DFT results

compound; symmetry; method; volume [A^3/atom]
thallium gallium oxide TlGaO3; P63/mmc; r2SCAN+rVV10; 12.2